[As(C₄H₂O₆)(OH)₃]2- in aqueous media, octahedral, singlet, ligand bound by 2 alcohol O and 1 carboxyl O; ligand, in any protonation state: L-tartrate
functional: ωB97M-V/SMD//B3LYP-D4 with no outer waters
lowest Wiberg bond order from As to the ligand's alcohol O: 0.57
highest Wiberg bond order from As to the ligand's alcohol O: 0.59
Wiberg bond order from As to the ligand's carboxyl O: 0.34
lowest Wiberg bond order from As to hydroxide: 0.67
highest Wiberg bond order from As to hydroxide: 0.69